First-principles data

According to r2SCAN+rVV10, vacancy-ordered double perovskite PtCs₂Br₆ has a vibrational contribution to the free energy at 50 K of 18 meV per atom, a vibrational contribution to the free energy at 100 K of 9 meV per atom, a vibrational contribution to the free energy at 200 K of -22 meV per atom, a vibrational contribution to the free energy at 298 K of -65 meV per atom, a vibrational contribution to the free energy at 600 K of -241 meV per atom and a vibrational contribution to the free energy at 1000 K of -534 meV per atom.

At the r2SCAN level, In₈PtO₈ (Fm3̄m, cubic) shows a vibrational contribution to the free energy at 50 K of 50 meV per atom, a vibrational contribution to the free energy at 100 K of 48 meV per atom, a vibrational contribution to the free energy at 200 K of 34 meV per atom, a vibrational contribution to the free energy at 298 K of 12 meV per atom, a vibrational contribution to the free energy at 600 K of -95 meV per atom and a vibrational contribution to the free energy at 1000 K of -295 meV per atom.

According to r2SCAN+U, T′-type Ni₂La₃O₆ has a vibrational contribution to the free energy at 50 K of 50 meV per atom, a vibrational contribution to the free energy at 100 K of 48 meV per atom, a vibrational contribution to the free energy at 200 K of 36 meV per atom, a vibrational contribution to the free energy at 298 K of 15 meV per atom, a vibrational contribution to the free energy at 600 K of -88 meV per atom and a vibrational contribution to the free energy at 1000 K of -282 meV per atom.

At the r2SCAN level, BaLa2Sc2O7 (P42/mnm) shows a vibrational contribution to the free energy at 50 K of 54 meV per atom, a vibrational contribution to the free energy at 100 K of 51 meV per atom, a vibrational contribution to the free energy at 200 K of 40 meV per atom, a vibrational contribution to the free energy at 298 K of 20 meV per atom, a vibrational contribution to the free energy at 600 K of -81 meV per atom and a vibrational contribution to the free energy at 1000 K of -271 meV per atom.